First-principles data

Compound & Case & Theory & Remark & Result \\
\hline
aminated monoclinic HfO2(001), with 3.8 bridging NH2 and 3.8 bridging OH per nm² & reaction MoO2Cl2 → MoO2Cl* + Cl*, 1.06 nm² cell, gas at 10 Pa & transition-state theory on ωB97M-V//r2SCAN+rVV10 & r2SCAN+rVV10 missed its lab check on sticking probabilities; a lower path may exist; the product can fall back, so it assumes a further step that takes 1 s; the slab has a lower form & log₁₀ of the net reaction rate per surface site (s⁻¹) at 150 °C, side reactions ignored -4.2; log₁₀ of the net reaction rate per surface site (s⁻¹) at 250 °C, side reactions ignored -3.4; log₁₀ of the net reaction rate per surface site (s⁻¹) at 350 °C, side reactions ignored -2.9; log₁₀ of the net reaction rate per surface site (s⁻¹) at 450 °C, side reactions ignored -3.2 \\
bare W(110) & reaction C5H7N2* + H2 → IMe + H* at a full inhibitor layer of 1,3-dimethylimidazol-2-ylidene (bound by IMe → C5H7N2* + ½ H2; 3.4 per nm²), 1.48 nm² cell, gas at 10 Pa & transition-state theory on rev-vdW-DF2//r2SCAN+rVV10 & r2SCAN+rVV10 missed its lab check on layers' densities and losses; the loss may only thin the layer; the saddle may be that of another motion & log₁₀ of the net reaction rate per surface site (s⁻¹) at 150 °C, side reactions ignored -9.8; log₁₀ of the net reaction rate per surface site (s⁻¹) at 250 °C, side reactions ignored -6.3; log₁₀ of the net reaction rate per surface site (s⁻¹) at 350 °C, side reactions ignored -3.9; log₁₀ of the net reaction rate per surface site (s⁻¹) at 450 °C, side reactions ignored -2.2 \\
clean Cu(100) surface & reaction Ru(EtCp)2 → C14H17Ru* + H* (by C-H scission; Ru(EtCp)2 = bis(ethylcyclopentadienyl)ruthenium) at a full inhibitor layer of butanethiol (bound by BuSH → C4H9S* + ½ H2; 5.9 per nm²), supercell area 1.01 nm², p$_{gas}$ = 10 Pa & transition-state theory on r2SCAN+rVV10 & not checked against measurements; a surface atom is drawn up, over an unknown barrier; crowded by its periodic images; from a constrained structure, not a true saddle; its electronic state is in doubt; the final products' energy is unknown; with estimated vibrations & log₁₀ of the net reaction rate per surface site (s⁻¹) at 150 °C, side reactions ignored -47.8; log₁₀ of the net reaction rate per surface site (s⁻¹) at 250 °C, side reactions ignored -38.8; log₁₀ of the net reaction rate per surface site (s⁻¹) at 350 °C, side reactions ignored -32.7 \\
bare TiN(100) & reaction Co(CO)3(NO) → O* + C3CoNO3*, 1.16 nm² cell, gas at 10 Pa & transition-state theory on rev-vdW-DF2//r2SCAN+rVV10 & this method missed its lab check on sticking probabilities; its electronic state is in doubt; other bonds change too; the adsorbed molecule has a nearly broken bond & log₁₀ of the net reaction rate per surface site (s⁻¹) at 150 °C, side reactions ignored 4.3; log₁₀ of the net reaction rate per surface site (s⁻¹) at 250 °C, side reactions ignored 4.2; log₁₀ of the net reaction rate per surface site (s⁻¹) at 350 °C, side reactions ignored 4.2; log₁₀ of the net reaction rate per surface site (s⁻¹) at 450 °C, side reactions ignored 2.7 \\
bare Ru(10-10) & reaction Ru(EtCp)2 → C14H17Ru* + H* (by C-H scission; Ru(EtCp)2 = bis(ethylcyclopentadienyl)ruthenium) at a full inhibitor layer of (dimethylamino)trimethylsilane (bound by SiMe3(NMe2) → SiC5H14N* + ½ H2; 2.2 per nm²), 0.92 nm² cell, gas at 10 Pa & transition-state theory on r2SCAN+rVV10 & not checked against measurements; assumes that the H is carried off; its electronic state is in doubt; r2SCAN+rVV10's magnetism here may be an artefact; with estimated vibrations & log₁₀ of the net reaction rate per surface site (s⁻¹) at 150 °C, side reactions ignored 4.2; log₁₀ of the net reaction rate per surface site (s⁻¹) at 250 °C, side reactions ignored 3.9; log₁₀ of the net reaction rate per surface site (s⁻¹) at 350 °C, side reactions ignored 3.4 \\
non-crystalline SiO$_{2}$ with 4.1 surface OH groups per square nanometer & reaction Ru(PhEt)(Et-chd) → Ru(PhEt)* + Et-chd (Ru(PhEt)(Et-chd) = (1-ethyl-1,4-cyclohexadiene)(ethylbenzene)ruthenium) at a full inhibitor layer of (dimethylamino)trimethylsilane (bound by SiMe3(NMe2) + H* → SiC3H9* + C2H7N; 2.8 per nm²), supercell area 1.45 nm², p$_{gas}$ = 10 Pa & transition-state theory on HSE06-D3(BJ)//r2SCAN+rVV10 & not checked against measurements; a higher saddle may lie on the way; crowded by its periodic images; from a constrained structure, not a true saddle; one patch of a glass that a learned potential made; other bonds change too; the constraint may raise the top; the slab has a lower form; the true top may be higher; with estimated vibrations & log₁₀ of the net reaction rate per surface site (s⁻¹) at 150 °C, side reactions ignored -40.7; log₁₀ of the net reaction rate per surface site (s⁻¹) at 250 °C, side reactions ignored -33.4; log₁₀ of the net reaction rate per surface site (s⁻¹) at 350 °C, side reactions ignored -28.3 \\
hydroxylated m-ZrO$_{2}$($\bar{1}$11), bridging OH coverage 4.5 nm⁻² & reaction O-[C3H9Si]* + HfCl4 → O-HfCl3* + [C3H9Si]Cl at a full inhibitor layer of (dimethylamino)trimethylsilane (bound by SiMe3(NMe2) + H* → SiC3H9* + C2H7N; 3.0 per nm²), supercell area 1.33 nm², p$_{gas}$ = 10 Pa & transition-state theory on HSE06-D3(BJ)//r2SCAN+rVV10 & not checked against measurements; from a constrained structure, not a true saddle; the top may be a constrained point on the way into the layer; with estimated vibrations & log₁₀ of the net reaction rate per surface site (s⁻¹) at 150 °C, side reactions ignored -6.8; log₁₀ of the net reaction rate per surface site (s⁻¹) at 250 °C, side reactions ignored -5.9; log₁₀ of the net reaction rate per surface site (s⁻¹) at 350 °C, side reactions ignored -5.3 \\